r2SCAN+rVV10 run on buckled-dimer Si₀.₅Ge₀.₅(100)p(2×2) surface without adsorbates, I atom (bonded to Si, and to Si of the surface) of intact adsorbed SiH2I2, surface concentration Γ = 0.82 nm⁻² (remark: one random arrangement of the alloy; at best metastable, as a reacted form is lower) finished: bonded I–Si distance = 2.51 angstrom, d(I–Si_surf) = 2.84 angstrom, height z (z = 0 at the top heavy atom of the adsorbate-free surface) = 1.7 angstrom